Calculated properties

Within DFT-PBEsol, rhombohedral gadolinium yttrium phosphide GdYP₂ [R3̄m] (+1.2% biaxial strain parallel to (0001)) is found to have a strain normal to the (0001) plane of -0.958 %. monoclinic ordered Al₀.₅Ga₀.₅VO₄ [Cm] (using the AlGaNb₂O₈ cell parameters) was studied in DFT-r2SCAN (remark: doubtful), where its mean electron mass equals 3.15 electron masses. rhombohedral cobalt zirconium oxide CoZrO₃ [R3̄] was studied in PBEsol+SOC, where its largest spin moment on one atom equals 2.572 μB and its largest orbital moment on one atom, in size equals 0.162 μB. Within DFT (LDA), trigonal ScCsSe₂O₈ [P3̄m1] (remark: doubtful) is found to have a hole mass (harmonic mean over directions) of 3.285 m_e.